Formula; Case; Theory; Remark; Nuclear quadrupole coupling constant C_Q of ⁶⁷Zn [MHz]
amorphous InGaZnO₄ with a low mass density of 5.24 g cm⁻³; "Zn atom (bonded to 4 O; 2.43 Å from the defect) at interstitial H (charge +1; as a hydroxyl; nearest metals Zn at 2.4 Å, In at 2.6 Å, In at 2.9 Å, In at 3.1 Å and Ga at 3.2 Å)"; LAK on r2SCAN geometries; "such values missed their lab check; a learned potential made the glass"; -21.3